## potassium copper oxide (K₂CuO₂) in I4/mmm, tetragonal, (100) surface, thickness t = 7.7 Å
DFT-r2SCAN results
magnetic moment: 0.2 μB per atom

## SrMoF6 in I4/m, (110) surface, 4.3 Å film
DFT-PBEsol results
magnetic moment: 0.2 μB per atom

## Pt₅Ni₄ intermetallic in C2/m, monoclinic
DFT-HSE06 results
magnetic moment: 0.7 μB per atom

## IrNi₅ intermetallic in P-62m, hexagonal, (10-10) surface, thickness t = 3.8 Å
DFT-PBEsol results
magnetic moment: 0.6 μB per atom